Relaxed structures from a DFT study of the aqueous equilibrium [Rh(NH3)3(H2O)3]³⁺ + NH3 ⇌ [Rh(NH3)4(H2O)2]³⁺ + H2O

They can include metastable forms and fragments. Learned potentials proposed many of the starting structures.

A dissolved species (16 H, 4 N, 2 O and 1 Rh atoms, charge +3, singlet), relaxed in B3LYP-D4 in a continuum of water:
23
pbc="F F F"
Rh 0.083 -0.014 -0.034
N -0.652 -1.328 -1.469
H -1.672 -1.432 -1.446
H -0.406 -1.027 -2.418
H -0.252 -2.262 -1.339
N -1.421 1.306 -0.42
H -1.119 2.01 -1.104
H -2.256 0.853 -0.807
H -1.723 1.815 0.418
N -1.061 -0.924 1.383
H -0.571 -1.733 1.782
H -1.951 -1.271 1.01
H -1.294 -0.301 2.165
N 0.864 1.291 1.384
H 0.161 1.668 2.028
H 1.58 0.835 1.96
H 1.313 2.091 0.928
O 1.605 -1.428 0.331
O 1.285 0.986 -1.455
H 2.379 -1.334 -0.251
H 2.2 0.658 -1.513
H 1.959 -1.449 1.238
H 0.949 0.991 -2.369

A dissolved species (16 H, 4 N, 2 O and 1 Rh atoms, charge +3, singlet), relaxed in B3LYP-D4 in a continuum of water:
23
pbc="F F F"
Rh -0.03 0.01 0.08
N 1.64 -0.998 0.805
H 2.218 -0.376 1.381
H 2.249 -1.371 0.068
H 1.373 -1.79 1.398
N -1.715 1.019 -0.603
H -2.567 0.521 -0.324
H -1.749 1.118 -1.623
H -1.78 1.965 -0.212
N -0.247 -1.343 -1.428
H -0.565 -0.911 -2.304
H -0.943 -2.054 -1.178
H 0.624 -1.84 -1.644
N 1.17 1.158 -1.1
H 2.027 0.671 -1.386
H 1.461 2.004 -0.598
H 0.703 1.463 -1.96
O 0.257 1.386 1.654
O -1.333 -1.148 1.269
H -0.004 1.037 2.525
H -0.199 2.242 1.567
H -1.571 -0.724 2.112
H -1.017 -2.039 1.502

A dissolved species (16 H, 4 N, 2 O and 1 Rh atoms, charge +3, singlet), relaxed in B3LYP-D4 in a continuum of water:
23
pbc="F F F"
Rh 0.119 0.023 -0.036
N -0.6 -1.263 -1.509
H -0.193 -2.201 -1.433
H -1.618 -1.382 -1.478
H -0.37 -0.916 -2.446
N -1.425 1.301 -0.408
H -1.686 1.852 0.417
H -1.175 1.969 -1.145
H -2.274 0.816 -0.718
N -1.006 -0.935 1.366
H -0.471 -1.698 1.796
H -1.858 -1.352 0.975
H -1.304 -0.314 2.126
N 0.861 1.324 1.406
H 0.141 1.693 2.036
H 1.569 0.874 1.997
H 1.312 2.13 0.961
O 1.784 -1.228 0.32
O 1.32 1.053 -1.435
H 1.95 -1.448 1.254
H 2.186 0.627 -1.565
H 1.793 -2.079 -0.151
H 0.942 1.154 -2.326

A dissolved species with 12 outer waters (40 H, 4 N, 14 O and 1 Rh atoms, charge +3, singlet), relaxed in B3LYP-D4 in a continuum of water:
59
pbc="F F F"
Rh -0.657 -0.039 -0.595
N 0.984 -0.582 0.571
H 1.542 0.238 0.822
H 1.616 -1.248 0.121
H 0.675 -1.01 1.448
N -2.309 0.524 -1.72
H -3.099 -0.103 -1.551
H -2.098 0.511 -2.727
H -2.607 1.476 -1.478
N -0.294 -1.599 -1.868
H -0.832 -1.543 -2.736
H -0.536 -2.486 -1.408
H 0.707 -1.646 -2.122
N 0.49 1.184 -1.766
H 1.5 1.071 -1.604
H 0.27 2.172 -1.602
H 0.298 0.999 -2.759
O -0.954 1.528 0.779
O -1.926 -1.255 0.561
H -1.315 1.154 1.632
H -1.579 2.229 0.434
H -1.926 -0.928 1.499
H -1.623 -2.207 0.561
O -3.677 0.541 4.698
H -4.501 0.067 4.504
H -3.941 1.473 4.756
O -0.845 0.562 -4.361
H -0.977 1.23 -5.052
H -0.67 -0.26 -4.845
O 3.286 -3.388 -0.185
H 4.115 -3.053 0.188
H 3.07 -2.772 -0.929
O 3.408 0.791 -1.298
H 4.06 1.307 -1.798
H 3.748 0.764 -0.39
O 2.615 -1.67 -2.222
H 3.044 -1.887 -3.064
H 2.969 -0.786 -1.962
O -1.699 0.082 2.857
H -2.412 0.251 3.52
H -0.886 -0.181 3.351
O 0.644 -0.649 4.074
H 1.412 -0.252 3.634
H 0.815 -1.604 4.052
O -0.953 -3.682 0.236
H -0.127 -3.788 0.781
H -1.492 -4.469 0.405
O -2.341 3.363 -0.513
H -1.519 3.845 -0.784
H -2.893 4.012 -0.052
O 0.145 4.244 -1.153
H 0.423 5.14 -1.398
H 0.685 3.992 -0.366
O 1.331 -3.845 1.65
H 1.359 -3.146 2.321
H 2.059 -3.625 1.013
O 1.39 3.018 0.975
H 1.436 3.49 1.82
H 0.594 2.444 1.045
